Calculated properties

Within r²SCAN, Ir8V2Nb3Ta3Ge8 (space group Pm) is found to have a shear modulus of elasticity of 99 GPa and a tensile modulus of 260 GPa.
ZnHgCuAgBr6 (space group C2) was studied in r²SCAN, where its r2SCAN-calculated ε_inf equals 4.49.
Tc4C (space group R-3m) (spin-orbit: if heavy) was studied in r²SCAN with the coupling to phonons, where its Sommerfeld constant from r2SCAN with any spin-orbit coupling correction included equals 12.25 mJ/(mol K²).
Within r²SCAN, La3CI6 (space group P-1) is found to have an enthalpy of formation of -1.57 eV atom⁻¹.
the (110) ZnCdTe2 surface (space group I-42d) was studied in r²SCAN+rVV10, where its valence band maximum below the vacuum level equals 5.48 eV.
GaHf3Zr3TaO16 (space group P1) was studied in r²SCAN, where its density equals 8.28 g cm⁻³ and its cohesive energy (E_coh) equals 7.30 eV atom⁻¹.
ZnCdK2P2 (space group Pmm2) was studied in HSE06, where its calculated direct gap Eg^dir equals 1.28 eV.
indium(III) selenide (space group Cc) was studied in HSE06, where its calculated energy gap equals 1.40 eV. In the lab, In2Se3 (phase not stated) shows a band gap of 1.29 eV (indirect).
Within optB86b-vdW, Ta2LiB2N2 (space group R-3m) is found to have a total magnetic moment per atom of 0.00 μB/atom.
Within AMSET without the carriers' screening of phonons (r²SCAN's bands fitted to HSE06's, with spin-orbit coupling), CdTl2SiTe4 (space group I-42m) (temperature: 600, bands: hse06, carriers: electrons, doping: 19) is found to have a Seebeck coefficient calculated with AMSET at 600 K and an electron concentration of 10¹⁹ cm⁻³ of -352 μV K⁻¹, a maximum n-type power factor at 600 K (AMSET) of 7.7 μW/(cm K²), an AMSET power factor at 600 K and optimal electron doping along the most favourable axis of 10.5 μW/(cm K²), an AMSET n-type PF_best/PF_worst at 600 K and the optimal doping for the best axis of 1.6 and a peak n-type ZT at 600 K with an assumed lattice thermal conductivity of 0.30.
V2O5 (space group P21/m) (no spin) was studied in r²SCAN+U+rVV10, where its shear modulus of elasticity equals 29.4 GPa and its tensile modulus equals 74.6 GPa.
Within r²SCAN, the (10-17) CrMo3Li4Si4B4P16 surface (space group R3m) (non-spin-polarized) (remark: may be polar) is found to have a surface formation energy of 1.20 J/m².